DFT results

Task: estimate the r²SCAN+rVV10 result for S₂Sb₂Se (#62).
Answer: formation energy from the elements -0.2 eV per atom

Task: estimate the r²SCAN+rVV10 result for GeRbSe₄Sm (#19).
Answer: formation energy from the elements -1.3 eV per atom

Task: estimate the r²SCAN+rVV10 result for Cu₂Ga₂S₃Te (#5).
Answer: formation energy from the elements -0.6 eV per atom

Q: What does r²SCANh give for Ag8Cd15Ga8GeS32 (P1)?
A: The formation energy from the elements is -0.7 eV per atom.

Task: estimate the HSE06 hybrid DFT result for Cr₃KO₈ (#12).
Answer: formation energy from the elements -1.8 eV per atom

Q: What does r2SCAN meta-GGA give for MgO₃Sn₂ (#148)?
A: The formation energy from the elements is -1.8 eV per atom.

Q: What does r2SCAN meta-GGA give for HfTa₂ (#194)?
A: The formation energy from the elements is 0.1 eV per atom.

Task: estimate the r²SCAN+U result for HfO₉V₃ (#9).
Answer: formation energy from the elements -2.7 eV per atom

Q: What does rev-vdW-DF2 give for ScGaTe3 (Cmc21)?
A: The formation energy from the elements is -0.8 eV per atom.

Q: What does r2SCAN meta-GGA give for LiNbO3-type zinc metastannate (#161)?
A: The formation energy from the elements is -1.7 eV per atom.

Q: What does r²SCAN+rVV10 give for Cu₂GaY₃ (#11)?
A: The formation energy from the elements is -0.4 eV per atom.

Task: estimate the r2SCAN meta-GGA result for V9Fe3Ga4 (P-43m).
Answer: formation energy from the elements -0.2 eV per atom

Q: What does r2SCAN meta-GGA give for BeHg₃Te₄ (#215)?
A: The formation energy from the elements is -0.2 eV per atom.

Task: estimate the r²SCAN+rVV10 result for Ba6ZrO8 (Fm-3m).
Answer: formation energy from the elements -3.0 eV per atom

Task: estimate the r2SCAN meta-GGA result for Ir₃Ti₄W (#229).
Answer: formation energy from the elements -0.8 eV per atom

Q: What does r²SCANh give for Ba₄O₁₂TiZr₃ (#160) (NSP calculation)?
A: The formation energy from the elements is -3.6 eV per atom.

Task: estimate the r2SCAN meta-GGA result for Ag₂La₂Pd₁₅ (#166).
Answer: formation energy from the elements -0.4 eV per atom

Task: estimate the r2SCAN meta-GGA result for Ca4AuCd3 (P4/mmm).
Answer: formation energy from the elements -0.5 eV per atom

Task: estimate the r2SCAN meta-GGA result for Al₃Hf₂ (#43).
Answer: formation energy from the elements -0.5 eV per atom

Q: What does r2SCAN meta-GGA give for ScFe2 (Fd-3m)?
A: The formation energy from the elements is -0.2 eV per atom.

Task: estimate the GGA-PBEsol result for Co₁₅Ge₁₆Mg₁₆Sn (#121).
Answer: formation energy from the elements -0.3 eV per atom

Q: What does r2SCAN meta-GGA give for Ga₈RhY₂ (#123)?
A: The formation energy from the elements is -0.6 eV per atom.

Task: estimate the HSE06 hybrid DFT result for AlNO₂Zn₂ (#36).
Answer: formation energy from the elements -1.6 eV per atom

Q: What does r2SCAN meta-GGA give for Ga₂₉Mn₆ (#2)?
A: The formation energy from the elements is -0.1 eV per atom.